Computed values

Zn-site-doped ZnO (P63mc, [Re]/([Re]+[Zn]) = 2.78%, N_Re = 1.2×10²¹ cm⁻³) (periodic array of neutral dopants, at the undoped r2SCAN lattice, site symmetry 1, no spin-orbit coupling) was studied in TASK on r²SCAN geometries (remark: not checked against measurements; another form is close in energy, and other methods may prefer it), where its calculated mean energy of the minority-spin Re d level in the gap (above the valence band edge) equals 1.61 eV, its calculated bottom of the minority-spin Re d level in the gap (above the valence band edge) equals 1.44 eV, its calculated top of the minority-spin Re d level in the gap (above the valence band edge) equals 1.68 eV, its filling of the minority-spin Re d level in the gap equals 100 % and its share on Re of the minority-spin Re d level in the gap equals 28 %.

Within r²SCAN molecular dynamics, the nitrogen recoil atom in hexagonal gallium mononitride (GaN) [P63mc] (wurtzite structure, bonded to 4 Ga, 192-atom cell at 0 K, kicked along [-1 0.57 0.43 0.55], 33° from pointing at a bonded neighbour, on a line that passes 1.1 Å from the Ga atom 1.6 Å ahead) is found to have a max. PKA displacement (E_PKA = 11.9 eV) of 1.43 Å, a max. PKA displacement (E_PKA = 14.3 eV) of 1.82 Å, a max. PKA displacement (E_PKA = 15.7 eV) of 2.40 Å and a max. PKA displacement (E_PKA = 17.2 eV) of 4.38 Å.

Within rev-vdW-DF2, an ordered monolayer of the alcohol C8H18O (R-OH → RO* + H*, R = octyl, H* on a surface anion) on bare tetragonal SrTiO3(001), SrO-ended (4.95 molecules per nm², 3 per cell) (remark: not checked against measurements) is found to have an energy of reaction per attached molecule starting from the unfunctionalised substrate and the gas (negative if downhill) of -1.81 eV and an area-normalised energy of reaction between the uncoated substrate and the vapour (negative when exothermic) of -9.0 eV/nm².

Within rev-vdW-DF2, the band of the W-O stretch of O bonded to Ru and W (one mode per cell) at the reacting site after the step WF6 → WF5* + F* on O/Ru(0001) at θ = 1/4 ML, hcp hollow sites, (2×2) (1.0 nm² cell) (remark: such values missed their lab check in r2SCAN+rVV10; the product may have lower forms) is found to have a harmonic normal-mode frequency of 842 cm⁻¹.

The reaction Sn* + 2 GaCl3(g) → [2 Ga in Sn's place, with 2 Cl adsorbed]* + SnCl4(g) at a top Sn atom (originally bonded to 5 O) on bare rutile SnO2(110) (1.29 nm² cell) was studied in RPBE//r²SCAN+rVV10 (remark: not checked against measurements; sensitive to the slab's thickness; the new atom lies far from the old one's site), where its conversion-step reaction energy (negative = exothermic) equals -1.71 eV.

Within HSE06, a complex of a C-for-N substitution and a Mg-for-Si substitution (CN–MgSi) in β-trisilicon tetranitride (in its lowest form at each charge) (remark: not checked against measurements) is found to have a charge-state -1 relaxation volume, Fermi level pinned to the valence band edge of 9.6 Å^3, a ΔV_rel (q = -1, EF = EC) of 7.4 Å^3, a rate of change of the formation energy with equibiaxial tensile strain in (001), charge -1, Fermi level at the top of the valence band of -368 meV/%, a minimum ∂E_form/∂ε over orientations, uniaxial tension along [100] with lateral relaxation, charge state -1, Fermi level at Ev of -146 meV/% and a formation energy change per unit tensile strain under [100] uniaxial stress, highest value over orientations, q = -1, EF at the valence band maximum of -56 meV/%.

Within rev-vdW-DF2, an ordered monolayer of the carboxylic acid C5H10O2 (R-COOH → RCOO* + ½ H2, R = butyl) on bare Rh(111) (4.6 molecules per nm², 2 per cell) (remark: this kind of calculation missed its lab check; such changes were mostly too negative) is found to have an overlayer-induced change in work function ΔW of -1.66 eV.

Within r²SCAN ΔSCF, an O atom (of a hydroxyl; neighbours Zn at 2.00 Å (which has 5 O), Zn at 2.03 Å (4 O); H at 0.974 Å; 0.97 Å from the defect) at interstitial H (charge -1; as a hydroxyl; nearest metals Zn at 2.4 Å, Zn at 2.4 Å, Zn at 2.7 Å, Zn at 2.9 Å and Ga at 3.3 Å) in Ga-Zn-O in the amorphous phase (Ga:Zn at. ratio 1:2) (remark: a learned potential made the glass; metals trap two of the electrons, and in HSE06 such forms are almost never as stable as charge +1; includes a lasting rearrangement of the glass; without the cell's charged background, about 0.2 eV higher per unit of positive charge) is found to have a XPS chemical shift ΔEb of the O 1s level relative to its mean in the defect-free film of 0.25 eV.

Within r²SCAN molecular dynamics, one impact of a neutral 50 eV Ar atom on clean Si(100)-p(2×2) (buckled dimers) + 13.5 F/nm² (incident along the normal, aimed at a point 0.1 Å from the highest Si atom, on a line that passes 1.30 Å from F 0.8 Å above the top and 1.50 Å from F 0.6 Å above the top, slab at 0 K, depths below the host's highest atom, negative above it) (remark: one trajectory, not a mean) is found to have a net potential-energy increase ΔEp after 44.6 fs of 14.29 eV, a net potential-energy increase ΔEp after 66.6 fs of 28.37 eV, a net potential-energy increase ΔEp after 87.7 fs of 25.45 eV, a net potential-energy increase ΔEp after 108.7 fs of 25.03 eV, a net potential-energy increase ΔEp after 151 fs of 21.34 eV and a net potential-energy increase ΔEp after 401.1 fs of 15.85 eV.

The reaction O-H* + O-SiH2I* → (O)2SiH2* + HI (later ligand exchange; following O-H* + SiH2I2 → O-SiH2I* + HI; the grafted Si is bonded to one O of the surface) on non-crystalline InGaZnO4 with 6.9 surface OH per nm² (1.16 nm² cell) was studied in transition-state theory on r²SCAN+rVV10 (remark: this method missed its lab check on barriers; one patch of a glass that a learned potential made; the forward barrier counts from a state in which a bond has already changed; the saddle may be that of another motion), where its log k (base 10, s⁻¹) relative to an intermediate as the starting state, T = 100 °C equals 6.0, its log k (base 10, s⁻¹) relative to an intermediate as the starting state, T = 200 °C equals 7.5, its log k (base 10, s⁻¹) relative to an intermediate as the starting state, T = 300 °C equals 8.5 and its log k (base 10, s⁻¹) relative to an intermediate as the starting state, T = 400 °C equals 9.2.

an adsorbed cobalt cluster of 5 atoms on clean monoclinic WO3(001) (unreacted with the surface) was studied in r²SCAN+rVV10 (remark: this method missed its lab check; an atom lies within the surface; the flat form isn't level), where its energy of the non-flat (heaped or upright) geometry referenced to the flat-lying geometry equals -0.14 eV.

initially bare Au(100), after adsorbing 23.8 F per nm² (1.34 nm² cell) was studied in r²SCAN+rVV10 (remark: a rebuilt layer, which a real surface needn't reach; from a provisional projection), where its average ICOHP of the intact Au–Au back bonds before surface modification, for a lifted surface Au that binds 4 added F equals -0.83 eV and its ⟨ICOHP⟩ of intact backbonds to Au after modification (lifted surface Au bound to 4 added F) equals -0.05 eV.

polar orthorhombic (Pca21) HfO2 with La on 6.25% of the cation sites and compensating vacancies on 1.56% of the O sites (clamped to the polar phase's (001) plane at -1% biaxial strain, in its own lowest orientation, one quasi-random Hf30La2O63 cell) was studied in PBEsol (remark: not checked against measurements), where its smallest of the three pseudocubic lattice parameters equals 4.993 Å, its intermediate pseudo-cubic cell parameter equals 5.123 Å and its length of the longest pseudocubic cell edge equals 5.206 Å.

Within RPBE//r²SCAN+rVV10, Ir(111) + 0.25 ML O (fcc hollow, 2×2) + 23.6 F/nm² (1.02 nm² cell) (remark: a rebuilt layer, which a real surface needn't reach; r2SCAN+rVV10 missed its lab check on level shifts) is found to have an electron work function of 7.87 eV and a work function change upon surface modification of 2.43 eV.

Within HSE06, Ru on B's site in cubic BAs [F-43m] (remark: unreliable, as a larger cell changes the relaxation energy greatly) is found to have a relaxation energy for hole capture in charge state 0 of 0.28 eV.

Within r²SCAN, an In atom (bonded to 6 O at 2.09 to 2.40 Å) in amorphous oxide with a metal composition of In:Ga:Zn = 4:1:1 (defect-free, quenched sample 6) (remark: such values missed their lab check, which had only other elements; a learned potential made the glass) is found to have an indium-115 quadrupolar coupling C_Q of 190 MHz and an EFG tensor asymmetry of 0.38.